DFT results

Crystal & Space group & System & Theory & Result \\
\hline
spinel-type AlFe$_{2}$O$_{4}$ & - & - & r²SCAN+U & net magnetization 0.00 μB per atom \\
Hg$_{2}$Sr$_{3}$ & P4/mbm & (110)-oriented surface & r²SCAN & E$_{surf}$ 0.51 J/m² \\